First-principles data

crystal, system, theory, remark, result
an isolated pair of neutral He and Sc atoms, "lowest electronic state found, spin-unrestricted", scalar-relativistic r2SCAN, "spin-contaminated, so the true ground state's may differ", excess of α over β electrons at an interatomic distance of 1.2 Å 1; excess of α over β electrons at an interatomic distance of 1.3 Å 1; excess of α over β electrons at an interatomic distance of 1.4 Å 1; excess of α over β electrons at an interatomic distance of 1.5 Å 1; excess of α over β electrons at an interatomic distance of 1.6 Å 1; excess of α over β electrons at an interatomic distance of 1.8 Å 1
pair of neutral Pt atoms in vacuum, lowest unrestricted SCF solution located, scalar-relativistic r2SCAN, -, excess of α over β electrons at an interatomic distance of 1.2 Å 2; excess of α over β electrons at an interatomic distance of 1.3 Å 2; excess of α over β electrons at an interatomic distance of 1.4 Å 2; excess of α over β electrons at an interatomic distance of 1.5 Å 2; excess of α over β electrons at an interatomic distance of 1.6 Å 2; excess of α over β electrons at an interatomic distance of 1.8 Å 2
an isolated pair of neutral Ba atoms, "lowest electronic state found, spin-unrestricted", scalar-relativistic Hartree-Fock, unlike r2SCAN's, excess of α over β electrons at an interatomic distance of 0.35 Å 2; excess of α over β electrons at an interatomic distance of 0.7 Å 2; excess of α over β electrons at an interatomic distance of 0.8 Å 6; excess of α over β electrons at an interatomic distance of 0.9 Å 0.00; excess of α over β electrons at an interatomic distance of 1 Å 0.00; excess of α over β electrons at an interatomic distance of 1.6 Å 4
an isolated pair of neutral Sn and Bi atoms, "lowest electronic state found, spin-unrestricted", scalar-relativistic Hartree-Fock, unlike r2SCAN's, excess of α over β electrons at an interatomic distance of 0.6 Å 5; excess of α over β electrons at an interatomic distance of 0.9 Å 3
isolated neutral S–Cl atom pair, lowest unrestricted SCF solution located, scalar-relativistic MP2, unlike r2SCAN's, excess of α over β electrons at an interatomic distance of 0.7 Å 1
isolated neutral Ar–W atom pair, lowest unrestricted SCF solution located, scalar-relativistic r2SCAN, -, excess of α over β electrons at an interatomic distance of 0.3 Å 2; excess of α over β electrons at an interatomic distance of 0.35 Å 2; excess of α over β electrons at an interatomic distance of 0.4 Å 2; excess of α over β electrons at an interatomic distance of 0.45 Å 2; excess of α over β electrons at an interatomic distance of 0.5 Å 2; excess of α over β electrons at an interatomic distance of 0.6 Å 2
isolated neutral Ru–Cs atom pair, lowest unrestricted SCF solution located, scalar-relativistic CCSD(T), unlike r2SCAN's, excess of α over β electrons at an interatomic distance of 2.4 Å 1
isolated neutral Al–Zn atom pair, lowest unrestricted SCF solution located, scalar-relativistic CCSD(T), unlike r2SCAN's, excess of α over β electrons at an interatomic distance of 1.5 Å 1
isolated neutral K–Hf atom pair, lowest unrestricted SCF solution located, scalar-relativistic ωB97M-V, unlike r2SCAN's, excess of α over β electrons at an interatomic distance of 0.4 Å 1; excess of α over β electrons at an interatomic distance of 0.8 Å 3
isolated neutral N–Y atom pair, lowest unrestricted SCF solution located, scalar-relativistic LDA, unlike r2SCAN's, excess of α over β electrons at an interatomic distance of 0.8 Å 0.00
isolated neutral O–Fe atom pair, lowest unrestricted SCF solution located, scalar-relativistic r2SCAN, -, excess of α over β electrons at an interatomic distance of 0.9 Å 0.00; excess of α over β electrons at an interatomic distance of 1 Å 0.00; excess of α over β electrons at an interatomic distance of 1.1 Å 4; excess of α over β electrons at an interatomic distance of 1.2 Å 4; excess of α over β electrons at an interatomic distance of 1.3 Å 4; excess of α over β electrons at an interatomic distance of 1.4 Å 4
an isolated pair of neutral Br and La atoms, "lowest electronic state found, spin-unrestricted", scalar-relativistic r2SCAN, "spin-contaminated, so the true ground state's may differ", excess of α over β electrons at an interatomic distance of 0.7 Å 0.00; excess of α over β electrons at an interatomic distance of 1.4 Å 2
isolated neutral Br–Ta atom pair, lowest unrestricted SCF solution located, scalar-relativistic LDA, unlike r2SCAN's, excess of α over β electrons at an interatomic distance of 0.4 Å 0.00; excess of α over β electrons at an interatomic distance of 1.3 Å 2; excess of α over β electrons at an interatomic distance of 1.4 Å 2; excess of α over β electrons at an interatomic distance of 1.5 Å 2; excess of α over β electrons at an interatomic distance of 1.6 Å 2; excess of α over β electrons at an interatomic distance of 1.8 Å 2
isolated neutral Y–In atom pair, lowest unrestricted SCF solution located, scalar-relativistic MP2, unlike r2SCAN's, excess of α over β electrons at an interatomic distance of 0.4 Å 0.00; excess of α over β electrons at an interatomic distance of 0.45 Å 4; excess of α over β electrons at an interatomic distance of 0.8 Å 0.00; excess of α over β electrons at an interatomic distance of 0.9 Å 0.00; excess of α over β electrons at an interatomic distance of 1.3 Å 0.00; excess of α over β electrons at an interatomic distance of 1.4 Å 0.00
an isolated pair of neutral N and Cd atoms, "lowest electronic state found, spin-unrestricted", scalar-relativistic r2SCAN, -, excess of α over β electrons at an interatomic distance of 0.45 Å 1; excess of α over β electrons at an interatomic distance of 0.5 Å 1; excess of α over β electrons at an interatomic distance of 0.6 Å 1; excess of α over β electrons at an interatomic distance of 0.7 Å 1; excess of α over β electrons at an interatomic distance of 0.8 Å 1; excess of α over β electrons at an interatomic distance of 0.9 Å 1
isolated neutral Fe–As atom pair, lowest unrestricted SCF solution located, scalar-relativistic r2SCAN, -, excess of α over β electrons at an interatomic distance of 0.25 Å 1; excess of α over β electrons at an interatomic distance of 0.3 Å 3; excess of α over β electrons at an interatomic distance of 0.35 Å 1; excess of α over β electrons at an interatomic distance of 0.4 Å 1; excess of α over β electrons at an interatomic distance of 0.45 Å 1; excess of α over β electrons at an interatomic distance of 0.5 Å 1
isolated neutral As–Rh atom pair, lowest unrestricted SCF solution located, scalar-relativistic r2SCAN, -, excess of α over β electrons at an interatomic distance of 0.3 Å 4; excess of α over β electrons at an interatomic distance of 0.35 Å 0.00; excess of α over β electrons at an interatomic distance of 0.4 Å 0.00; excess of α over β electrons at an interatomic distance of 0.45 Å 0.00; excess of α over β electrons at an interatomic distance of 0.5 Å 2; excess of α over β electrons at an interatomic distance of 0.6 Å 2
isolated neutral Ag–Hf atom pair, lowest unrestricted SCF solution located, scalar-relativistic r2SCAN, -, excess of α over β electrons at an interatomic distance of 1.5 Å 3; excess of α over β electrons at an interatomic distance of 1.6 Å 3; excess of α over β electrons at an interatomic distance of 1.8 Å 3; excess of α over β electrons at an interatomic distance of 2 Å 3; excess of α over β electrons at an interatomic distance of 2.2 Å 3
an isolated pair of neutral Ir and Bi atoms, "lowest electronic state found, spin-unrestricted", scalar-relativistic r2SCAN, -, excess of α over β electrons at an interatomic distance of 0.45 Å 2; excess of α over β electrons at an interatomic distance of 0.6 Å 2; excess of α over β electrons at an interatomic distance of 0.7 Å 2; excess of α over β electrons at an interatomic distance of 0.8 Å 2; excess of α over β electrons at an interatomic distance of 0.9 Å 2; excess of α over β electrons at an interatomic distance of 1 Å 2
an isolated pair of neutral Rb and Ta atoms, "lowest electronic state found, spin-unrestricted", scalar-relativistic r2SCAN, -, excess of α over β electrons at an interatomic distance of 1.4 Å 4; excess of α over β electrons at an interatomic distance of 1.5 Å 4; excess of α over β electrons at an interatomic distance of 1.6 Å 4; excess of α over β electrons at an interatomic distance of 1.8 Å 4; excess of α over β electrons at an interatomic distance of 2 Å 4; excess of α over β electrons at an interatomic distance of 2.2 Å 4
isolated neutral Ti–I atom pair, lowest unrestricted SCF solution located, scalar-relativistic CCSD(T), unlike r2SCAN's, excess of α over β electrons at an interatomic distance of 1 Å 1; excess of α over β electrons at an interatomic distance of 1.3 Å 3; excess of α over β electrons at an interatomic distance of 1.5 Å 1; excess of α over β electrons at an interatomic distance of 2.2 Å 1
an isolated pair of neutral Mg and Nb atoms, "lowest electronic state found, spin-unrestricted", scalar-relativistic r2SCAN, -, excess of α over β electrons at an interatomic distance of 0.2 Å 3; excess of α over β electrons at an interatomic distance of 0.25 Å 1; excess of α over β electrons at an interatomic distance of 0.3 Å 1; excess of α over β electrons at an interatomic distance of 0.35 Å 1; excess of α over β electrons at an interatomic distance of 0.4 Å 1; excess of α over β electrons at an interatomic distance of 0.45 Å 3
isolated neutral Xe–W atom pair, lowest unrestricted SCF solution located, scalar-relativistic r2SCAN, -, excess of α over β electrons at an interatomic distance of 3 Å 6; excess of α over β electrons at an interatomic distance of 3.25 Å 6
isolated neutral S–Pd atom pair, lowest unrestricted SCF solution located, scalar-relativistic Hartree-Fock, unlike r2SCAN's, excess of α over β electrons at an interatomic distance of 0.8 Å 2
isolated neutral Ta–Ir atom pair, lowest unrestricted SCF solution located, scalar-relativistic Hartree-Fock, unlike r2SCAN's, excess of α over β electrons at an interatomic distance of 0.45 Å 0.00; excess of α over β electrons at an interatomic distance of 0.8 Å 4; excess of α over β electrons at an interatomic distance of 0.9 Å 4; excess of α over β electrons at an interatomic distance of 1 Å 4; excess of α over β electrons at an interatomic distance of 1.1 Å 4; excess of α over β electrons at an interatomic distance of 1.2 Å 4
isolated neutral He–Xe atom pair, lowest unrestricted SCF solution located, scalar-relativistic MP2, unlike r2SCAN's, excess of α over β electrons at an interatomic distance of 0.45 Å 2
an isolated pair of neutral Co and Tl atoms, "lowest electronic state found, spin-unrestricted", scalar-relativistic Hartree-Fock, unlike r2SCAN's, excess of α over β electrons at an interatomic distance of 1.6 Å 4; excess of α over β electrons at an interatomic distance of 1.8 Å 6
isolated neutral P–Zr atom pair, lowest unrestricted SCF solution located, scalar-relativistic PBE0, unlike r2SCAN's, excess of α over β electrons at an interatomic distance of 1 Å 1; excess of α over β electrons at an interatomic distance of 1.5 Å 1
pair of neutral Ni atoms in vacuum, lowest unrestricted SCF solution located, scalar-relativistic MP2, unlike r2SCAN's, excess of α over β electrons at an interatomic distance of 0.3 Å 2; excess of α over β electrons at an interatomic distance of 1.1 Å 0.00; excess of α over β electrons at an interatomic distance of 1.3 Å 0.00; excess of α over β electrons at an interatomic distance of 1.4 Å 0.00; excess of α over β electrons at an interatomic distance of 1.5 Å 0.00; excess of α over β electrons at an interatomic distance of 2 Å 0.00
isolated neutral Mn–Ga atom pair, lowest unrestricted SCF solution located, scalar-relativistic MP2, unlike r2SCAN's, excess of α over β electrons at an interatomic distance of 1.1 Å 0.00; excess of α over β electrons at an interatomic distance of 1.3 Å 0.00
isolated neutral Co–Se atom pair, lowest unrestricted SCF solution located, scalar-relativistic LDA, unlike r2SCAN's, excess of α over β electrons at an interatomic distance of 0.4 Å 1; excess of α over β electrons at an interatomic distance of 1.2 Å 1; excess of α over β electrons at an interatomic distance of 1.4 Å 1; excess of α over β electrons at an interatomic distance of 1.5 Å 1
an isolated pair of neutral Xe and Ta atoms, "lowest electronic state found, spin-unrestricted", scalar-relativistic r2SCAN, -, excess of α over β electrons at an interatomic distance of 1 Å 1; excess of α over β electrons at an interatomic distance of 1.1 Å 1; excess of α over β electrons at an interatomic distance of 1.2 Å 1; excess of α over β electrons at an interatomic distance of 1.3 Å 1; excess of α over β electrons at an interatomic distance of 1.4 Å 1; excess of α over β electrons at an interatomic distance of 1.5 Å 3